Calculated properties

one-shot HSE06 on r²SCAN+rVV10 orbitals and geometries run on a free-standing (110) film of 8 cation layers cut from polar orthorhombic (Pca21) ZrO2, polar axis c, with 1 HCl taken up on each face per 37 Å² cell (remark: not checked against measurements; sensitive to the arrangement of H; the k-mesh can miss a band edge) finished: electron affinity E_vac − EC (bulk EC, avg. of both faces) = 3.19 eV
HSE06 on r²SCAN+rVV10 geometries run on a free-standing (001) film of 6 cation layers cut from monoclinic (P21/c) Hf0.5Zr0.5O2, Hf and Zr in alternate planes, with 1 H2O taken up on each face per 27 Å² cell (remark: not checked against measurements; sensitive to the arrangement of H; the k-mesh can miss a band edge) finished: electron affinity (E_vac − bulk EC), higher-E_vac face = 2.44 eV, electron affinity from the bulk CBM at the surface with the lower vacuum level = 2.35 eV
r²SCAN+rVV10 run on m-HfO2 (100) slab in vacuum (P21/c, 6 cation layers), surface loading of 2 HCl for every 27 Å² of each face (remark: not checked against measurements; sensitive to the arrangement of H; the k-mesh can miss a band edge) finished: electron affinity E_vac − EC (bulk EC, avg. of both faces) = 4.06 eV